First-principles data

At the hybrid DFT (HSE06) level, a C interstitial defect neighboring a substitutional Zn impurity in diamond cubic Si (net spin 0 μB at charge 0 and 1 μB at charge -1, in a metastable form at charge -1) (remark: it has rearranged away from the named sites; the same atoms are lower as another defect; one charge would lose its carrier to a band; from an extrapolated curve; such barriers missed their lab check, and real ones can be far lower) shows a ΔEb for e⁻ capture (Marcus), initial charge state 0 of 0.06 eV. At the B3LYP-D4/C-PCM level, the second transition state in the aqueous oxidation of the Si-Si bond of SiH(OH)-SiH2 in the ring SiH(OH)(SiH2)3 (a cluster model of amorphous silicon) by H2O2 (3 further explicit waters, etchant at 1 mol/L, multistep oxidation; at this point: Si-O forms, Si-Si breaks, O-O breaks and 4 H transfers) shows an internuclear distance of the scissile Si–Si bond to the leaving group of 2.499 Å and a magnitude of the imaginary wavenumber of 242 1/cm. According to ωB97M-V/SMD//B3LYP-D4, the cleavage of the Si–O bond in the cluster model Si(NH2)(OH)2–OSiH3 of silicon oxynitride by OH⁻ and N(CH3)4⁺ in water (3 further explicit waters, etchant at 1 mol/L, its parts already together, associative path) (remark: this method missed its lab check) has a ΔG(TS4) vs. separated reactants (Si–O cleavage, 25 °C) of 27.7 kJ mol⁻¹ and a Gibbs energy ΔG of the post-reactive complex relative to the reactants at infinite separation (25 °C) of -14.8 kJ mol⁻¹. According to r2SCAN+rVV10, a loss peak (mostly the O-H stretch of OH bonded to two Al) in the infrared difference spectrum (after less before, reacting groups only, field normal to the surface, 20 cm-1 line width) of the step O-SiMe3* + TiCl4 → O-TiCl3* + SiMe3Cl (earlier: SiMe3(NMe2) binds at O-H and loses NMe2 as HNMe2) on hydroxylated α-Al2O3(0001) with a bridging OH density of 15.3 nm⁻² (1.4 nm² cell) (remark: such values missed their lab check in r2SCAN+rVV10; the product may have lower forms) has a harmonic frequency of 3800 1/cm. At the DFT (PBEsol) level, Os/Rh(110) (single adatom) (remark: functionals disagree on its spin) shows a nearest-neighbor Rh distance at the lowest-energy site of 2.45 Å, a height h at the preferred adsorption site, above the top atom of the clean surface of 1.15 Å, a q_Bader at the most stable adsorption site of 0.04 e and a magnitude of the adatom's Hirshfeld magnetic moment (spin only) at the lowest-energy site of 0.00 Bohr magnetons. At the ωB97M-V//ωB97X-D3(BJ) level, the reactant complex of the gas-phase protolysis TaBr5 + (CH3)3CNH2 → Ta((CH3)3CNH)Br4 + HBr (singlet) (remark: not checked against measurements) shows a 298 K enthalpy referenced to the isolated reactants of -123.4 kJ mol⁻¹. According to r2SCAN on r2SCAN+rVV10 geometries, the reaction Si-F + H2S → Si-SH + HF of one molecule with one Si-F bond in amorphous silicon oxyfluoride (SiOF) whose F atomic fraction is 7% (represented by Si36F8O68) (at one 1.58 Å bond picked for a low transition state, with the attacked Si bonded to 1 F and 3 O, and the leaving F to 1 Si) (remark: not checked against measurements; the glass is a bond-switching model) has a reactant complex energy with respect to the isolated molecule and the empty glass of -0.23 eV. According to r2SCAN+rVV10//rev-vdW-DF2, the elementary step Al(CH2CHCH2)(C2H5)2* + * → Al(C2H5)2* + CH2CHCH2* on Al-terminated Ni2Al3(10-11) (remark: this method puts whole depositions too far uphill) has a reaction energy for separately adsorbed reactants and products of -0.43 eV. According to DFT (LDA), Ruddlesden-Popper-type Sr5Ti4O13 with 1 La and 1 Al substituting for Sr and Ti, respectively, per 2 formula units (lowest arrangement found, stress-free, space group C2, the ideal Ruddlesden-Popper cell's axes a ≤ b) (remark: the same calculation in r2SCAN+rVV10 missed its lab check; functionals disagree on whether it's polar; the cell is polar, so this may be a frozen ferroelectric's response; its symmetry isn't settled) has an ω_soft (E ∥ a) of 61 1/cm, a soft-mode wavenumber along b of 138 1/cm, a soft-mode frequency (E ∥ c) of 186 1/cm, a soft-mode fraction of the ionic dielectric constant along a of 0.15, a Δε_soft/ε_ion along b of 0.22 and a relative weight of the soft mode in the phonon part of the permittivity (E ∥ c) of 0.15. At the HSE06 ΔSCF on r2SCAN geometries level, an O atom (neighbours Zn at 1.86 Å (which has 4 O), In at 2.07 Å (5 O), In at 2.09 Å (5 O); 1.98 Å from the defect) at an O vacancy (charge +2; the missing O was bonded to 2 In, 1 Ga and 1 Zn; nearest metals In at 2.5 Å, Zn at 2.5 Å, In at 2.6 Å, Ga at 3.1 Å and Ga at 3.1 Å) in amorphous mixed oxide of indium, gallium and zinc in the atomic proportions 3:2:1 (remark: not checked against measurements; a learned potential made the glass; without the cell's charged background, about 0.2 eV higher per unit of positive charge) shows a XPS chemical shift ΔEb of the O 1s level relative to its mean in the defect-free film of -0.31 eV. According to r2SCAN+rVV10 on r2SCAN geometries, an extra Ru atom in amorphous Y2O3 (mean over cells' lowest sites) (remark: not checked against measurements; a learned potential made the glass) has a charge-state transition level (3+/4+) referenced to the VBM of 0.83 eV, a charge-state transition level (2+/3+) referenced to the VBM of 1.48 eV and a charge-state transition level (0/2+) referenced to the VBM of 2.56 eV. At the r2SCAN+rVV10 level, the reaction O-AlCl2* + N2H4 → O-AlCl(NHNH2)* + HCl (co-reactant's ligand exchange; following O-H* + AlCl3 → O-AlCl2* + HCl; the grafted Al is bonded to one O and one OH of the surface) on α-cristobalite SiO2(101) surface with 4.9 single silanol groups/nm² (1.63 nm² cell) (remark: this method missed its lab check on barriers; the products lie above the transition state; the saddle covers only part of the step) shows an E_act (adsorbed reactants → TS) of 1.37 eV, an energy of the transition state with respect to the infinitely separated reactants of 0.12 eV and an overall energy barrier including desorption (largest rise from any state to a subsequent one) of 1.88 eV. According to PBE0-D4//rev-vdW-DF2, solid Cu(C14H20O2)2 (C14H20O2 has SMILES CC(C)(C)C1=CC=C(C(C)(C)C)C(=O)C1=O) (molecular crystal, space group P21/c, 2 formula units per primitive cell) (remark: the same calculation in rev-vdW-DF2 missed its lab check on differences between like compounds) has a static-lattice sublimation energy of 144.8 kJ mol⁻¹, a ΔH_subl at 298 K (est., static energy less 2RT) of 139.8 kJ mol⁻¹ and a ΔE_disp (D4 part of the static sublimation energy) of 173.4 kJ mol⁻¹. According to r2SCAN on HSE06 geometries, Os on Zr's site in monoclinic ZrO2 in P21/c (charge +3, spin 1/2, about C1 symmetry, nucleus: Zr with 7 O at 2.04 to 2.30 Å, 3.48 Å from the atom with the most spin) (remark: not checked against measurements) has a ⁹¹Zr quadrupole coupling constant CQ of -35.7 MHz. According to transition-state theory with Eckart tunneling on PW6B95-D3(BJ)//ωB97X-D3(BJ), the gas-phase ligand exchange Rh(Me-amd)(CO)2 + Si2H6 → RhH(CO)2 + CH3NC(CH3)N(CH3)SiH2SiH3 (Me-amd: N,N'-dimethylacetamidinate) (remark: not checked against measurements) has a log₁₀[k∞(100 °C)/(cm³ molec⁻¹ s⁻¹)] of -21.0, a log₁₀[k∞(200 °C)/(cm³ molec⁻¹ s⁻¹)] of -19.8, a log₁₀[k∞(300 °C)/(cm³ molec⁻¹ s⁻¹)] of -18.9 and a log₁₀[k∞(400 °C)/(cm³ molec⁻¹ s⁻¹)] of -18.3. According to HISS + one-dimensional multiphonon theory with HSE06 coupling, a substitutional Mn impurity at the Mg site in rock-salt MgO (net spin 3 μB at charge +2 and 4 μB at charge +1) (remark: other routes probably dominate; such values missed their lab check badly, and real capture can be far faster) has a σp(T = 300 K) for direct multiphonon capture of a hole at a defect of charge +1 of 1.3e-22 cm².